Computed values

CuGe₂ in Cmcm, No. 63
functional: DFT (r2SCAN)
bulk modulus: 77 GPa

Cd₂Cu₃MnTi₄ in P4mm, No. 99
functional: DFT (r2SCAN)
bulk modulus: 124 GPa

LiSi2N3 in Cc
functional: DFT (r2SCAN)
bulk modulus: 178 GPa

Mo₂O₃ (molybdenum(III) oxide) in Pbcn, No. 60
functional: r2SCAN+U
bulk modulus: 201 GPa

BaNTlZr₅ in Pmmn, No. 59
functional: DFT (PBEsol)
bulk modulus: 47 GPa

Al₆MgO₁₆Sc₄ in P2/c, No. 13
functional: DFT (r2SCAN)
bulk modulus: 153 GPa

cubic perovskite CsF₃Hg
functional: DFT (r2SCAN)
bulk modulus: 60 GPa

Ca₃N₆Si₂Sr₂ in C2/c, No. 15
functional: DFT (r2SCAN)
bulk modulus: 100 GPa